Relaxed structures from a DFT study of Cr on Ge's site at the 30° Shockley partial in Ge (Fd-3m)

They can include metastable forms and reference structures, such as a clean host or a free molecule. Learned potentials proposed many of the starting structures, and made any amorphous part.

The defect in the perfect supercell (CrGe575, net moment 2 μB), relaxed in r2SCAN:
576
Lattice="20.8635 -19.6703 0 20.8635 19.6703 0 0 0 16.0607" pbc="T T T"
Ge 20.864 -17.21 0.001
Ge 23.182 -16.39 0.001
Ge 16.227 -13.933 0.001
Ge 23.183 -13.931 0
Ge 18.545 -13.113 0
Ge 25.503 -13.11 0
Ge 11.59 -10.656 0
Ge 18.546 -10.654 0
Ge 25.505 -10.652 0
Ge 13.908 -9.835 0
Ge 20.865 -9.834 0
Ge 13.909 -7.377 0
Ge 20.866 -7.375 0
Ge 9.272 -6.557 0.001
Ge 16.227 -6.556 0
Ge 23.185 -6.556 0
Ge 9.272 -4.099 0.001
Ge 16.227 -4.098 0
Ge 23.183 -4.097 0
Ge 30.131 -4.118 0.005
Ge 4.636 -3.278 0.001
Ge 11.59 -3.278 0
Ge 18.544 -3.278 0
Ge 25.501 -3.28 -0.001
Ge 4.635 -0.82 0.001
Ge 11.589 -0.82 0.001
Ge 18.544 -0.819 0
Ge 25.499 -0.822 0
Ge 39.408 -0.82 0.003
Ge 0.001 0.001 0.001
Ge 6.953 0.001 0
Ge 13.908 0.001 0
Ge 20.862 0 0
Ge 27.818 -0.002 -0.001
Ge 34.762 -0.002 0.008
Ge 6.953 2.459 0.001
Ge 13.906 2.459 0
Ge 20.862 2.459 0
Ge 27.816 2.456 0
Ge 34.77 2.459 0
Ge 9.271 3.279 0
Ge 16.224 3.28 0
Ge 23.18 3.278 0
Ge 30.134 3.276 0
Ge 37.089 3.278 0.001
Ge 9.271 5.737 -0.001
Ge 16.221 5.739 -0.001
Ge 23.18 5.736 0
Ge 30.135 5.735 0
Ge 11.586 6.56 -0.001
Ge 18.54 6.557 -0.001
Ge 25.498 6.556 0
Ge 32.453 6.556 0
Ge 25.498 9.014 0.001
Ge 20.859 9.833 0
Ge 27.817 9.834 0
Ge 20.863 12.291 -0.001
Ge 27.818 12.293 0.001
Ge 16.215 13.083 0.044
Ge 23.181 13.114 0
Ge 23.181 15.572 0.002
Ge 19.703 -16.391 2.008
Ge 19.705 -13.933 2.008
Ge 26.66 -13.932 2.008
Ge 15.067 -13.114 2.008
Ge 22.023 -13.112 2.008
Ge 15.068 -10.655 2.008
Ge 22.025 -10.654 2.007
Ge 28.98 -10.652 2.006
Ge 10.431 -9.836 2.008
Ge 17.387 -9.835 2.008
Ge 24.344 -9.833 2.007
Ge 31.298 -9.828 2
Ge 10.432 -7.377 2.008
Ge 17.387 -7.376 2.008
Ge 24.348 -7.375 2.005
Ge 31.28 -7.368 1.995
Ge 12.75 -6.557 2.008
Ge 19.705 -6.556 2.007
Ge 26.671 -6.557 2.001
Ge 33.606 -6.567 1.99
Ge 5.795 -4.099 2.009
Ge 12.749 -4.098 2.008
Ge 19.704 -4.097 2.008
Ge 26.658 -4.099 2.008
Ge 33.598 -4.109 2
Ge 8.113 -3.278 2.008
Ge 15.067 -3.278 2.008
Ge 22.022 -3.278 2.007
Ge 28.976 -3.282 2.005
Ge 35.916 -3.286 2.006
Ge 1.159 -0.819 2.009
Ge 8.113 -0.819 2.008
Ge 15.067 -0.82 2.008
Ge 22.022 -0.819 2.008
Ge 28.976 -0.824 2.007
Ge 35.929 -0.826 2.009
Ge 3.477 0.001 2.009
Ge 10.431 0.001 2.008
Ge 17.384 0.001 2.008
Ge 24.34 0 2.007
Ge 31.294 -0.006 2.006
Ge 38.246 -0.001 2.009
Ge 3.477 2.46 2.008
Ge 10.43 2.46 2.008
Ge 17.384 2.46 2.007
Ge 24.339 2.458 2.008
Ge 31.294 2.454 2.006
Ge 38.249 2.458 2.008
Ge 5.795 3.28 2.008
Ge 12.748 3.28 2.008
Ge 19.702 3.279 2.007
Ge 26.658 3.277 2.007
Ge 33.611 3.277 2.009
Ge 12.745 5.739 2.006
Ge 19.701 5.738 2.007
Ge 26.658 5.736 2.008
Ge 33.613 5.736 2.008
Ge 8.113 6.56 2.007
Ge 15.062 6.561 2.005
Ge 22.02 6.556 2.008
Ge 28.976 6.555 2.008
Ge 15.054 9.022 2.002
Ge 22.02 9.014 2.008
Ge 28.977 9.014 2.008
Ge 17.377 9.825 2.006
Ge 24.338 9.835 2.008
Ge 17.405 12.28 2.042
Ge 24.34 12.293 2.008
Ge 19.715 13.118 2.009
Ge 26.658 13.113 2.008
Ge 19.702 15.575 2.01
Ge 22.022 16.394 2.008
Ge 20.863 -17.211 4.016
Ge 23.181 -16.391 4.016
Ge 16.227 -13.934 4.015
Ge 23.182 -13.933 4.016
Ge 18.545 -13.113 4.015
Ge 25.5 -13.112 4.015
Ge 11.591 -10.656 4.015
Ge 18.546 -10.655 4.015
Ge 25.501 -10.654 4.015
Ge 13.909 -9.835 4.015
Ge 20.864 -9.834 4.015
Ge 27.819 -9.834 4.013
Ge 13.91 -7.377 4.016
Ge 20.866 -7.376 4.014
Ge 27.817 -7.375 4.015
Ge 9.272 -6.557 4.015
Ge 16.228 -6.556 4.015
Ge 23.184 -6.556 4.013
Ge 30.135 -6.559 4.012
Ge 9.272 -4.098 4.016
Ge 16.227 -4.098 4.016
Ge 23.181 -4.098 4.015
Ge 30.132 -4.101 4.014
Ge 37.084 -4.096 4.013
Ge 4.635 -3.278 4.016
Ge 11.59 -3.278 4.015
Ge 18.544 -3.277 4.015
Ge 25.499 -3.279 4.015
Ge 32.451 -3.283 4.012
Ge 4.636 -0.819 4.016
Ge 11.59 -0.819 4.016
Ge 18.544 -0.819 4.016
Ge 25.499 -0.821 4.015
Ge 32.451 -0.825 4.015
Ge 39.407 -0.82 4.016
Ge -0.002 0.001 4.016
Ge 6.954 0.001 4.016
Ge 13.908 0.001 4.015
Ge 20.862 0.001 4.015
Ge 27.818 -0.001 4.014
Ge 34.769 -0.003 4.015
Ge 6.954 2.459 4.016
Ge 13.906 2.459 4.015
Ge 20.861 2.459 4.015
Ge 27.817 2.457 4.015
Ge 34.771 2.456 4.015
Ge 9.271 3.28 4.016
Ge 16.224 3.28 4.015
Ge 23.18 3.278 4.015
Ge 30.135 3.275 4.015
Ge 37.089 3.278 4.016
Ge 9.271 5.738 4.015
Ge 16.222 5.74 4.014
Ge 23.18 5.736 4.015
Ge 30.136 5.734 4.015
Ge 11.588 6.559 4.015
Ge 18.541 6.555 4.015
Ge 25.498 6.556 4.015
Ge 32.453 6.556 4.016
Ge 11.582 9.017 4.011
Ge 18.542 9.014 4.017
Ge 25.498 9.014 4.016
Ge 13.902 9.835 4.015
Ge 20.86 9.834 4.015
Ge 27.817 9.834 4.016
Ge 13.897 12.291 4.008
Ge 20.865 12.292 4.02
Ge 27.818 12.292 4.015
Ge 16.213 13.116 4.021
Ge 23.183 13.114 4.017
Ge 23.18 15.572 4.016
Ge 18.54 16.392 4.016
Ge 19.703 -16.392 6.023
Ge 19.704 -13.933 6.023
Ge 26.659 -13.932 6.023
Ge 15.067 -13.114 6.023
Ge 22.022 -13.113 6.023
Ge 15.069 -10.655 6.023
Ge 22.023 -10.655 6.023
Ge 28.976 -10.653 6.023
Ge 10.431 -9.836 6.023
Ge 17.387 -9.835 6.023
Ge 24.341 -9.835 6.023
Ge 10.432 -7.377 6.023
Ge 17.388 -7.377 6.023
Ge 24.34 -7.376 6.023
Ge 31.29 -7.376 6.022
Ge 12.75 -6.557 6.023
Ge 19.706 -6.556 6.023
Ge 26.657 -6.557 6.022
Ge 33.609 -6.558 6.023
Ge 5.795 -4.098 6.023
Ge 12.749 -4.098 6.023
Ge 19.704 -4.098 6.023
Ge 26.658 -4.099 6.023
Ge 33.606 -4.1 6.023
Ge 8.113 -3.278 6.023
Ge 15.067 -3.278 6.023
Ge 22.021 -3.278 6.023
Ge 28.976 -3.28 6.023
Ge 35.925 -3.28 6.023
Ge 1.158 -0.819 6.023
Ge 8.113 -0.82 6.023
Ge 15.066 -0.819 6.023
Ge 22.022 -0.82 6.023
Ge 28.975 -0.822 6.023
Ge 35.928 -0.822 6.023
Ge 3.476 0.001 6.023
Ge 10.431 0.001 6.023
Ge 17.384 0.002 6.023
Ge 24.34 -0.001 6.023
Ge 31.293 -0.003 6.023
Ge 38.246 -0.001 6.023
Ge 3.477 2.459 6.023
Ge 10.43 2.459 6.023
Ge 17.383 2.461 6.023
Ge 24.339 2.458 6.023
Ge 31.294 2.455 6.023
Ge 38.248 2.458 6.023
Ge 5.795 3.28 6.023
Ge 12.748 3.28 6.023
Ge 19.702 3.278 6.023
Ge 26.658 3.277 6.023
Ge 33.612 3.276 6.023
Ge 12.745 5.738 6.023
Ge 19.701 5.737 6.023
Ge 26.657 5.735 6.023
Ge 33.613 5.735 6.023
Ge 8.113 6.559 6.023
Ge 15.063 6.557 6.023
Ge 22.02 6.556 6.023
Ge 28.976 6.554 6.023
Ge 15.061 9.015 6.023
Ge 22.02 9.014 6.024
Ge 28.977 9.013 6.023
Ge 10.431 9.836 6.023
Ge 17.379 9.833 6.023
Ge 24.339 9.834 6.023
Ge 17.382 12.291 6.024
Ge 24.343 12.292 6.023
Ge 19.7 13.114 6.024
Ge 26.66 13.114 6.023
Ge 19.701 15.572 6.023
Ge 22.02 16.392 6.023
Ge 20.863 -17.211 8.03
Ge 23.181 -16.391 8.031
Ge 16.227 -13.934 8.031
Ge 23.182 -13.933 8.03
Ge 18.545 -13.113 8.03
Ge 25.5 -13.112 8.031
Ge 11.591 -10.656 8.031
Ge 18.546 -10.655 8.031
Ge 25.501 -10.654 8.03
Ge 13.909 -9.835 8.03
Ge 20.865 -9.834 8.031
Ge 27.819 -9.834 8.032
Ge 13.909 -7.377 8.031
Ge 20.866 -7.376 8.032
Ge 27.817 -7.376 8.03
Ge 9.273 -6.557 8.031
Ge 16.227 -6.556 8.03
Ge 23.185 -6.556 8.032
Ge 30.134 -6.559 8.032
Ge 9.272 -4.099 8.031
Ge 16.226 -4.098 8.031
Ge 23.181 -4.098 8.03
Ge 30.131 -4.101 8.031
Ge 37.084 -4.096 8.033
Ge 4.635 -3.278 8.031
Ge 11.59 -3.278 8.031
Ge 18.544 -3.278 8.03
Ge 25.498 -3.279 8.03
Ge 32.451 -3.283 8.034
Ge 4.636 -0.819 8.03
Ge 11.589 -0.82 8.031
Ge 18.544 -0.819 8.03
Ge 25.499 -0.821 8.031
Ge 32.451 -0.825 8.031
Ge 39.407 -0.82 8.03
Ge -0.002 0.001 8.03
Ge 6.954 0.001 8.031
Ge 13.907 0.001 8.031
Ge 20.862 0 8.03
Ge 27.817 -0.001 8.031
Ge 34.769 -0.003 8.031
Ge 6.954 2.459 8.031
Ge 13.906 2.459 8.031
Ge 20.861 2.459 8.031
Ge 27.816 2.457 8.031
Ge 34.771 2.455 8.031
Ge 9.272 3.28 8.031
Ge 16.224 3.28 8.032
Ge 23.18 3.277 8.031
Ge 30.135 3.275 8.031
Ge 37.089 3.278 8.03
Ge 9.271 5.738 8.031
Ge 16.222 5.74 8.033
Ge 23.18 5.736 8.031
Ge 30.136 5.734 8.031
Ge 11.589 6.559 8.032
Ge 18.541 6.555 8.031
Ge 25.498 6.556 8.031
Ge 32.453 6.555 8.03
Ge 11.582 9.017 8.035
Ge 18.541 9.014 8.03
Ge 25.498 9.014 8.031
Ge 13.902 9.835 8.031
Ge 20.86 9.834 8.031
Ge 27.817 9.834 8.03
Ge 13.897 12.291 8.039
Ge 20.865 12.292 8.027
Ge 27.818 12.292 8.031
Ge 16.213 13.116 8.026
Ge 23.183 13.114 8.029
Ge 23.18 15.572 8.03
Ge 18.54 16.392 8.03
Ge 19.704 -16.392 10.038
Ge 19.705 -13.933 10.038
Ge 26.66 -13.932 10.038
Ge 15.067 -13.114 10.038
Ge 22.024 -13.112 10.038
Ge 15.068 -10.655 10.038
Ge 22.025 -10.654 10.038
Ge 28.98 -10.652 10.04
Ge 10.431 -9.836 10.038
Ge 17.387 -9.835 10.038
Ge 24.344 -9.834 10.039
Ge 31.297 -9.828 10.046
Ge 10.432 -7.378 10.039
Ge 17.387 -7.376 10.038
Ge 24.348 -7.376 10.041
Ge 12.75 -6.557 10.038
Ge 19.705 -6.556 10.038
Ge 26.67 -6.557 10.044
Ge 5.795 -4.099 10.038
Ge 12.749 -4.099 10.039
Ge 19.704 -4.097 10.038
Ge 26.658 -4.1 10.037
Ge 33.598 -4.109 10.046
Ge 8.113 -3.278 10.038
Ge 15.067 -3.278 10.038
Ge 22.022 -3.279 10.038
Ge 28.975 -3.282 10.04
Ge 35.916 -3.286 10.041
Ge 1.159 -0.819 10.037
Ge 8.113 -0.82 10.038
Ge 15.066 -0.82 10.038
Ge 22.022 -0.82 10.038
Ge 28.975 -0.824 10.038
Ge 35.929 -0.826 10.037
Ge 3.477 0.001 10.038
Ge 10.431 0.001 10.038
Ge 17.384 0.001 10.038
Ge 24.34 -0.001 10.038
Ge 31.294 -0.007 10.04
Ge 38.246 -0.001 10.037
Ge 3.478 2.46 10.038
Ge 10.43 2.46 10.039
Ge 17.384 2.459 10.039
Ge 24.339 2.457 10.038
Ge 31.294 2.453 10.04
Ge 38.249 2.458 10.038
Ge 5.795 3.28 10.038
Ge 12.748 3.28 10.039
Ge 19.702 3.279 10.039
Ge 26.657 3.277 10.038
Ge 33.611 3.277 10.037
Ge 12.745 5.739 10.041
Ge 19.701 5.737 10.04
Ge 26.657 5.735 10.038
Ge 33.612 5.736 10.038
Ge 8.114 6.56 10.039
Ge 15.062 6.561 10.041
Ge 22.02 6.556 10.038
Ge 28.976 6.555 10.038
Ge 15.053 9.022 10.044
Ge 22.02 9.014 10.039
Ge 28.976 9.014 10.038
Ge 17.377 9.824 10.041
Ge 24.338 9.834 10.038
Ge 17.404 12.28 10.006
Ge 24.34 12.292 10.038
Ge 19.715 13.118 10.038
Ge 26.658 13.113 10.038
Ge 19.702 15.574 10.037
Ge 22.022 16.393 10.038
Ge 31.279 -7.368 10.05
Ge 33.605 -6.567 10.056
Ge 20.864 -17.21 12.046
Ge 23.183 -16.39 12.046
Ge 16.227 -13.933 12.046
Ge 23.183 -13.931 12.046
Ge 18.546 -13.113 12.045
Ge 25.503 -13.11 12.046
Ge 11.59 -10.656 12.046
Ge 18.546 -10.655 12.046
Ge 25.505 -10.652 12.046
Ge 13.908 -9.836 12.046
Ge 20.865 -9.834 12.046
Ge 27.826 -9.829 12.049
Ge 13.909 -7.377 12.046
Ge 20.866 -7.376 12.046
Ge 9.272 -6.557 12.046
Ge 16.227 -6.557 12.046
Ge 23.185 -6.556 12.046
Ge 9.272 -4.099 12.046
Ge 16.226 -4.098 12.046
Ge 23.183 -4.098 12.046
Ge 30.13 -4.118 12.041
Ge 37.087 -4.102 12.049
Ge 4.636 -3.278 12.046
Ge 11.589 -3.278 12.046
Ge 18.544 -3.278 12.046
Ge 25.501 -3.28 12.047
Ge 4.636 -0.82 12.046
Ge 11.589 -0.82 12.046
Ge 18.544 -0.819 12.046
Ge 25.499 -0.822 12.045
Ge 39.408 -0.82 12.043
Ge 0.001 0.001 12.045
Ge 6.953 0 12.046
Ge 13.907 0 12.046
Ge 20.862 0 12.046
Ge 27.818 -0.003 12.046
Ge 34.762 -0.002 12.038
Ge 6.954 2.459 12.046
Ge 13.906 2.459 12.046
Ge 20.862 2.458 12.046
Ge 27.816 2.456 12.046
Ge 34.77 2.459 12.046
Ge 9.271 3.279 12.046
Ge 16.224 3.28 12.046
Ge 23.18 3.278 12.046
Ge 30.134 3.276 12.046
Ge 37.089 3.278 12.045
Ge 9.271 5.737 12.047
Ge 16.221 5.739 12.048
Ge 23.18 5.736 12.046
Ge 30.135 5.735 12.046
Ge 11.586 6.56 12.047
Ge 18.54 6.557 12.047
Ge 25.498 6.556 12.046
Ge 32.453 6.556 12.046
Ge 25.498 9.014 12.046
Ge 20.859 9.833 12.046
Ge 27.817 9.834 12.046
Ge 20.863 12.291 12.048
Ge 27.818 12.293 12.046
Ge 16.216 13.083 12.004
Ge 23.181 13.113 12.046
Ge 23.181 15.571 12.045
Ge 18.548 16.392 12.05
Ge 27.841 -7.373 12.053
Ge 30.183 -6.577 12.106
Ge 32.448 -3.295 12.06
Ge 32.448 -0.833 12.051
Ge 11.577 9.016 12.063
Ge 18.54 9.016 12.051
Ge 13.89 9.85 12.051
Ge 13.803 12.302 12.121
Ge 19.707 -16.388 14.054
Ge 19.706 -13.93 14.053
Ge 26.663 -13.927 14.053
Ge 15.067 -13.114 14.053
Ge 22.025 -13.111 14.053
Ge 15.068 -10.655 14.053
Ge 22.025 -10.652 14.053
Ge 28.995 -10.637 14.053
Ge 10.431 -9.836 14.053
Ge 17.387 -9.835 14.053
Ge 24.346 -9.832 14.053
Ge 31.306 -9.754 14.053
Ge 10.431 -7.377 14.054
Ge 17.387 -7.376 14.053
Ge 24.347 -7.374 14.053
Ge 31.554 -7.284 14.051
Ge 12.749 -6.557 14.053
Ge 19.706 -6.556 14.053
Ge 26.67 -6.557 14.053
Cr 35.294 -5.961 14.053
Ge 33.55 -4.211 14.054
Ge 5.795 -4.099 14.054
Ge 12.749 -4.098 14.054
Ge 19.704 -4.098 14.053
Ge 26.664 -4.099 14.053
Ge 8.113 -3.278 14.054
Ge 15.067 -3.278 14.053
Ge 22.022 -3.279 14.053
Ge 28.985 -3.286 14.053
Ge 35.894 -3.238 14.054
Ge 1.159 -0.817 14.054
Ge 8.113 -0.82 14.054
Ge 15.067 -0.819 14.054
Ge 22.022 -0.82 14.053
Ge 28.974 -0.828 14.053
Ge 35.932 -0.779 14.053
Ge 3.478 0.002 14.054
Ge 10.431 0 14.054
Ge 17.384 0.001 14.053
Ge 24.34 -0.001 14.053
Ge 31.29 -0.003 14.054
Ge 38.261 0.006 14.054
Ge 3.478 2.462 14.054
Ge 10.43 2.459 14.054
Ge 17.383 2.46 14.054
Ge 24.339 2.457 14.053
Ge 31.293 2.456 14.053
Ge 38.251 2.465 14.053
Ge 5.797 3.283 14.054
Ge 12.748 3.279 14.054
Ge 19.702 3.278 14.053
Ge 26.657 3.277 14.053
Ge 33.61 3.277 14.053
Ge 12.744 5.737 14.053
Ge 19.701 5.737 14.054
Ge 26.657 5.735 14.053
Ge 33.612 5.736 14.053
Ge 8.12 6.569 14.053
Ge 15.061 6.561 14.053
Ge 22.02 6.556 14.054
Ge 28.976 6.555 14.053
Ge 15.048 9.02 14.053
Ge 22.021 9.014 14.054
Ge 28.976 9.014 14.053
Ge 17.369 9.834 14.054
Ge 24.339 9.834 14.054
Ge 17.38 12.296 14.054
Ge 24.341 12.293 14.054
Ge 19.705 13.119 14.054
Ge 26.659 13.113 14.054
Ge 19.709 15.574 14.054
Ge 22.027 16.395 14.054
Ge 30.184 -6.577 15.999
Ge 32.448 -3.295 16.047
Ge 11.577 9.017 16.043
Ge 13.805 12.303 15.986
Ge 27.826 -9.829 16.057
Ge 27.842 -7.373 16.053
Ge 37.086 -4.102 16.058
Ge 32.448 -0.833 16.056
Ge 18.54 9.016 16.057
Ge 13.891 9.85 16.056
Ge 18.548 16.391 16.057
